Simulation summary

Calculations on V substituting for Mo in MoCuAl4 (space group P4/mmm) (1 in 4) with optB88-vdW (remark: doubtful: it includes the strain energy of another functional's geometry) yield a ΔE_sub of 0.11 eV. With r2SCAN, we obtain for a vanadium dopant on a molybdenum site (site 2 of 2) in MoNaO₂ (space group No. 2) (1 of 8 replaced) a ΔE_sub of -0.96 eV. With SevenNet-l3i5+D3(BJ) (machine-learned potential), we obtain for the Sc_{Ba} defect in double perovskite barium indium tantalate (1 of 8 replaced) a ΔE_sub of 1.54 eV. With PBEsol, we obtain for Cl substituting for O in Ba3NiN2O (space group P4/mmm) (1 in 4) a ΔE_sub of 1.18 eV. Calculations on In substituting for Si (site 2 of 2) in Pd2Si (space group P31m) (1 in 9) with MACE-MPA-0 (machine-learned potential) yield a ΔE_sub of 0.59 eV. With PET-OMAD-S (machine-learned potential), we obtain for the Pd_{Pt} defect in NiPtCa₂N (space group No. 123) (1 of 6 replaced) a ΔE_sub of 0.34 eV. Calculations on the O_{N} defect in Ga₃In₃N₂As₄ (space group No. 8) (1 of 6 replaced) with PBEsol (remark: doubtful) yield a ΔE_sub of -1.96 eV. Calculations on the As_{Se} defect (next to 3 Zr) in PtZrSe₂Te₂ (space group No. 156) (1 of 8 replaced) with vdW-DF-C09 (remark: doubtful: it includes the strain energy of another functional's geometry) yield a ΔE_sub of 1.23 eV. Calculations on the As_{Se} defect (site 1 of 2) in CdBeSe₂ (space group No. 26) (1 of 16 replaced) with r2SCAN yield a ΔE_sub of 2.36 eV. Calculations on the Rh_{Co} defect in AlCoLa (space group No. 57) (1 of 8 replaced) with PBEsol yield a ΔE_sub of -1.20 eV. With LDA, we obtain for F substituting for O in Ti6NO (space group R-3) (1 in 4) (remark: doubtful: it includes the strain energy of another functional's geometry) a ΔE_sub of 2.42 eV. With r2SCAN, we obtain for the Co_{Sn} defect in niggliite (SnPt) (1 of 16 replaced) a ΔE_sub of 1.90 eV. Calculations on the Lu_{Y} defect in YMg₂ (space group No. 141) (1 of 8 replaced) with HSE06 yield a ΔE_sub of 0.13 eV. Calculations on the Re_{Ti} defect in LiNbO3-type zinc metatitanate (1 of 8 replaced) with HSE06 (remark: doubtful: it includes the strain energy of another functional's geometry) yield a ΔE_sub of 5.80 eV. Calculations on Sn substituting for Ca in titanite-type CaGe2O5 (space group C2/c) (1 in 4) with r²SCAN+D3(BJ)-ATM yield a ΔE_sub of 5.58 eV. With HSE06, we obtain for the Ag_{V} defect in L10 RhV (1 of 16 replaced) a ΔE_sub of 1.65 eV. Calculations on the Bi_{Y} defect (12-fold site) in Y₈Te (space group No. 189) (1 of 24 replaced) with PBEsol yield a ΔE_sub of -0.73 eV. Calculations on Cl substituting for F (site 2 of 2) in Sr2ZnTe2F2 (space group P-4m2) (1 in 8) with PBEsol yield a ΔE_sub of 2.84 eV. With HSE06, we obtain for the Sb_{Hg} defect (next to 4 Te) in Hg₂CdSTe₂ (space group No. 44) (1 of 10 replaced) (remark: doubtful: it includes the strain energy of another functional's geometry) a ΔE_sub of 2.07 eV. Calculations on C substituting for N (site 3 of 6) in Zr2TiNb3N6 (space group P3m1) (1 in 24) with PBEsol yield a ΔE_sub of 1.81 eV. With PBEsol, we obtain for Li substituting for Zn in ZnSiN2 (space group I-42d) (1 in 8) a ΔE_sub of 0.99 eV. With PBEsol, we obtain for the In_{Bi} defect (next to 8 Bi and 4 Ca) in Bi₆LaCa (space group No. 123) (1 of 24 replaced) (remark: doubtful) a ΔE_sub of 0.04 eV. With r²SCAN+rVV10, we obtain for the Ta_{Zr} defect in BiZrSc (space group No. 139) (1 of 10 replaced) a ΔE_sub of 0.92 eV. With r²SCAN+rVV10, we obtain for Li substituting for Al in B2 IrAl (space group Pm-3m) (1 in 16) a ΔE_sub of 0.05 eV.